DFT results

| Formula | Case | Method | Remark | log10 of the surface reaction rate constant in s⁻¹, starting from the adsorbed state, at 800 °C |
|---|---|---|---|---|
| H-covered Si(110) | reaction Ge2H6(g) + H* → GeH3* + GeH4(g) (exchange with a surface group; the molecule's Ge atom gives one of its own H atoms to the leaving group, and takes the surface's) at a surface Si atom, 1.25 nm² cell | transition-state theory on ωB97M-V//r2SCAN+rVV10 | not checked against measurements; a lower path may exist | 5.7 |